DFT results

Formula & Case & Functional & Remark & Result \\
\hline
reaction Al(CH3)2Br* → Al(CH3)Br* + CH3* on Al-terminated γ-TiAl(110) & - & optB88-vdW//rev-vdW-DF2 & this method puts whole depositions too far uphill & energy of reaction with all species adsorbed separately -0.03 eV \\
Cu(100) with 1.0×10¹⁴ Cl/cm² on its terrace & etch step *CuCl + *Cl → CuCl2(g) (the Cu is an adatom, and takes Cl from the terrace), A = 1.01 nm² per surface cell & RPBE//r²SCAN+rVV10 & not checked against measurements; the open-shell product is less sure & reaction energy with the separated products as the final state 2.06 eV; desorption energy of the product molecule 2.21 eV \\
Mo (110), bare & reaction MoO2Cl2 → MoO2Cl* + Cl* at a full inhibitor layer of 3-hexyne (bound by hexyne → C6H9* + ½ H2; 3.3 per nm²), slab cell with a surface area of 1.54 nm² & rev-vdW-DF2//r²SCAN+rVV10 & not checked against measurements & ΔEr for forming the adsorbed products from the non-interacting reactants -2.26 eV \\
the reaction Hacac* → acac* + H* on Ru(0001) & Hacac: acetylacetone (enol), acac: acetylacetonate & RPBE//rev-vdW-DF2 & not checked against measurements & energy of reaction with all species adsorbed separately -0.48 eV \\
hydrogenated amorphous silicon, with 10% H (modelled as H12Si108) & reaction Si-H + H2O → Si-OH + H2 of one molecule with one Si-H bond, at one 1.5 Å bond picked for a low transition state, with the attacked Si bonded to H at 1.50, Si at 2.32, Si at 2.37 and Si at 2.38 Å, and the leaving H to 1 Si & rev-vdW-DF2 on r²SCAN+rVV10 geometries & the same calculation in r2SCAN+rVV10 missed its lab check on reaction energies; a learned potential made the glass; some cells of the glass have a lower form & ΔEr (free gas + empty glass → reacted glass + free gaseous byproduct, < 0 if favorable) -0.62 eV \\
Br loss from adsorbed MoOBr2 to give MoOBr* and Br* on β-Mo2N(001) with Mo/N termination & - & RPBE//rev-vdW-DF2 & this method puts whole depositions too far uphill & energy of reaction with all species adsorbed separately -0.80 eV \\
amorphous Si3N4 with 4.3 NH2 and 4.3 NH per nm² & reaction NH2* + ethanedithiol → C2H5S2* + NH3 (ethanedithiol = 1,2-ethanedithiol), 1.16 nm² cell & optB88-vdW//r²SCAN+rVV10 & not checked against measurements; its edge-sharing tetrahedra may be unusually reactive; one patch of a glass that a learned potential made; the gaseous product is hardly bound there; the slab has a lower form & ΔEr for forming the adsorbed products from the non-interacting reactants -0.02 eV \\
W (110), bare & reaction Ru(EtCp)2 → Ru(EtCp)* + EtCp* (Ru(EtCp)2 = bis(ethylcyclopentadienyl)ruthenium) at a full inhibitor layer of bis(dimethylamino)dimethylsilane (bound by SiMe2(NMe2)2 → SiC4H12N* + C2H6N*; 1.3 per nm²), slab cell with a surface area of 1.48 nm² & optB88-vdW//r²SCAN+rVV10 & not checked against measurements; the inhibitors move aside, over an unknown barrier & ΔEr for forming the adsorbed products from the non-interacting reactants 0.36 eV \\
Al(CH2CHCH2)* → Al* + CH2CHCH2* on the Al/Ni-terminated NiAl(110) surface & - & RPBE//rev-vdW-DF2 & this method puts whole depositions too far uphill & energy of reaction with all species adsorbed separately 1.18 eV \\
reaction MoOCl4* + SiH3* → MoOCl3* + SiH3Cl* on the Si-terminated tetragonal MoSi2(112) surface & - & r²SCAN+rVV10//rev-vdW-DF2 & this method puts whole depositions too far uphill; the surface itself rearranges & energy of reaction with all species adsorbed separately -0.17 eV \\
amorphous SiO2 of ordinary density, built by bond switching & reaction Si-O + H2O → Si-OH + H-O of one molecule with one Si-O bond, at one 1.62 Å bond picked for a low transition state, with the attacked Si bonded to 4 O, and the leaving O to 2 Si at an angle of 122° to the bond & r²SCAN on r²SCAN+rVV10 geometries & the same calculation in r2SCAN+rVV10 missed its lab check on reaction energies; the glass is a bond-switching model; the attacked bond doesn't fully break & ΔEr with respect to the isolated gas molecule and the empty glass host (exothermic if < 0) 0.14 eV \\
Cl transfer from ScCp2Cl* to Al(CH3)3* to form ScCp2* and Al(CH3)3Cl* on Al/Sc-terminated Al3Sc(111) & - & r²SCAN+rVV10//rev-vdW-DF2 & this method puts whole depositions too far uphill; an adsorbate has partly split & energy of reaction with all species adsorbed separately 0.46 eV \\
decomposition SiH3Cl* → SiH2Cl* + H* over MnP-structured RhSi (011), Si termination, axes b < a < c & - & rev-vdW-DF2 & not checked against measurements & energy of reaction with all species adsorbed separately -1.09 eV \\
the reaction NH* + O* → OH* + N* on Rh(111) & - & optB88-vdW//rev-vdW-DF2 & not checked against measurements & energy of reaction with all species adsorbed separately 0.40 eV \\
the reaction Hacac* → acac* + H* on Ir(211) & Hacac: acetylacetone (enol), acac: acetylacetonate & r²SCAN+rVV10//rev-vdW-DF2 & not checked against measurements & energy of reaction with all species adsorbed separately -0.67 eV \\
otherwise uncovered silicon (001) surface with 2×1 periodicity & reaction Br* + H* → HBr(g) (recombinative desorption) at neighbouring atoms of two dimers in one row (Si-Br and Ge-H), lateral cell area of 2.36 nm² & r²SCAN+rVV10 & not checked against measurements; a state with two lone dangling bonds may have a lower, spin-polarized form & energy change of reaction, final state = separated products 2.42 eV \\